First-principles data

## orthorhombic Ta1 Ti3 [Imm2, orthorhombic], (100) facet, film thickness 8.4 Å
HSE06 results
work function: 3.45 eV

## mu-Nb₆Ni₇, (101̄1) facet, film thickness 12.4 Å
r²SCAN results
work function: 4.15 eV

## tetragonal C2 N3 Zr5 [I4/mmm, tetragonal], (110) facet, film thickness 6.9 Å
SOGGA results
work function: 2.80 eV

## In1 Ni1 Y2, (110) slab, approximately 7 Å thick, indexed in the ordered unit cell, with Ga on the outermost In sites
HSE06 results
work function: 3.21 eV

## Ba2LaO3, (001) film, about 12 Å thick (on the ordered crystal's own axes), with Sr for the outermost Ba
PBEsol results
work function: 2.72 eV

## In1 Ni2 Sn2, (100) slab, film thickness ca. 9 Å, Miller indices {100} referred to the underlying tetragonal lattice
v2-sregTM results
work function: 4.44 eV

## Ga4 S2 Se1 Te1, Br substituting for Se (Br_{Se}) in a sheet, 1 in every 4 substituted
r²SCAN results
remark: doubtful
work function: 3.57 eV

## Cu7Zn2 [P-62m], (10-10) surface, 6.0 Å film
GAM results
work function: 4.32 eV

## orthorhombic CoSe2 [Pnnm], (010) surface, 17.2 Å film
PBEsol results
work function: 5.10 eV

## tetragonal Mg2 Rh2 Sr1 [P4/mbm, tetragonal], (100) facet, film thickness 7.8 Å
r²SCAN results
work function: 3.79 eV

## Hf1 Mo2 Nb6, (001) slab, approximately 9 Å thick, indexed in the ordered unit cell, with Ta on the outermost Nb sites
HSEsol+SOC results
work function: 3.81 eV

## tetragonal Ca1 Ga4 V2 [I4/mmm, tetragonal], (101) facet, film thickness 8.1 Å
r²SCAN results
work function: 4.67 eV

## hexagonal Al2 Ir1 [P6̄2m, hexagonal], (101̄0) facet, film thickness 18.4 Å
TM results
work function: 4.72 eV

## tetragonal Fe1 Hf1 Mg1 Sc1 [P4mm, tetragonal], (110) facet, film thickness 4.3 Å
mTASK results
work function: 3.19 eV

## hcp silver [P6₃/mmc, hexagonal], (101̄1) facet, film thickness 8.8 Å
r²SCAN results
work function: 4.33 eV
expt.: Ag (phase not stated): work function = 4.26 eV (relatively uncertain, photoemission)

## La3GeS2 [Immm], (100) surface, 8.5 Å film
PBEsol results
work function: 2.84 eV

## tetragonal Al2 Ti1 [I4₁/amd, tetragonal], (001) facet, film thickness 18.1 Å
r²SCAN results
work function: 4.34 eV

## HfTi2VSe8, P substituting for Se (next to 1 Hf and 2 Ti) in a sheet, 1 in 16
PBEsol results
work function: 5.43 eV

## orthorhombic Ga2 Pd2 Pt1 Rh1 [Pmc2₁, orthorhombic], (110) facet, film thickness 7.2 Å
PBEsol results
work function: 4.79 eV

## hexagonal Al5 Si1 [P6̄2m, hexagonal], (101̄0) facet, film thickness 4.2 Å
r²SCAN+rVV10 results
work function: 4.21 eV

## cubic P1 Pd1 Ru1 [F4̄3m, cubic], (110) facet, film thickness 3.9 Å
r²SCAN results
work function: 4.88 eV

## Zr6MoAg [C2/m], (100) surface, 4.7 Å film
PBEsol results
work function: 3.94 eV

## orthorhombic Al5 Au1 Pt1 Sr1 [Imm2, orthorhombic], (100) facet, film thickness 8.2 Å
HSE06 results
work function: 4.12 eV

## YScCu2Ga2 [P-3m1], (11-20) surface, 4.2 Å film
r²SCAN results
work function: 3.93 eV

## hexagonal Al1 Hf1 Ni1 Pd1 [P6₃mc, hexagonal], (101̄0) facet, film thickness 10.8 Å
PBEsol results
work function: 3.97 eV

## tetragonal Mo2 Ti1 [I4/mmm, tetragonal], (110) facet, film thickness 6.6 Å
LDA results
work function: 5.01 eV

## NbRu5Si4 [P4/mmm], (101) surface, 8.6 Å film
r²SCAN+rVV10 results
work function: 4.31 eV

## orthorhombic Ag4 Al3 [Immm, orthorhombic], (100) facet, film thickness 7.6 Å
v2-sregTM results
work function: 4.29 eV

## monoclinic Au5 In2 [C2/c, monoclinic], (001) facet, film thickness 15.0 Å
HSE06 results
work function: 4.39 eV

## trigonal C1 Cr1 Mo1 N1 [P3̄m1, trigonal], (112̄0) facet, film thickness 6.9 Å
r²SCAN results
remark: doubtful
work function: 4.17 eV

## tetragonal Cu2 Mg1 Mn1 S4 [I4̄2m, tetragonal], (100) facet, film thickness 5.3 Å
r²SCAN results
work function: 5.42 eV

## ZrPtSi [P-62m], (10-10) surface, 20.8 Å film
PBEsol results
work function: 4.54 eV